formula, system, theory, least positive Hirshfeld spin population of any bromine atom, maximum Hirshfeld Nα − Nβ on one Br atom
gaseous CrOBr3, name: tribromooxochromium, ωB97X-D3(BJ), 0.02, 0.06
gaseous GeMeBr3⁺, "doublet, cation of: tribromo(methyl)germane", ωB97X-D3(BJ), 0.00, 0.50
gaseous COBr2⁺, "doublet, in loosely held pieces, cation of: carbonyl bromide", ωB97X-D3(BJ), 0.00, 1
gaseous SiFBr3⁺, "doublet, cation of: tribromofluorosilane", ωB97X-D3(BJ), 0.00, 0.50
gaseous CHBr3⁻, "doublet, anion of: tribromomethane", ωB97X-D3(BJ), 0.10, 0.25
gaseous GeFBr3⁺, "doublet, cation of: tribromofluorogermane", ωB97X-D3(BJ), -0.01, 0.50
gaseous [(MgBr2)2]⁻, "doublet, rearranged, anion of: magnesium dibromide dimer", ωB97X-D3(BJ), 0.00, 0.04
gaseous Ta(NtBu)Br3⁻, "doublet, anion of: tribromo(tert-butylimido)tantalum", ωB97X-D3(BJ), 0.02, 0.09
gaseous Nb(NtBu)Br3⁻, "doublet, anion of: tribromo(tert-butylimido)niobium", ωB97X-D3(BJ), 0.03, 0.08
gaseous ZrClBr3⁺, "doublet, cation of: tribromochlorozirconium", ωB97X-D3(BJ), 0.00, 0.50